{"compound": "Li₂YMnSe₄", "space_group": "P2/m", "method": "DFT-r2SCAN", "volume per atom [Å³/atom]": 21}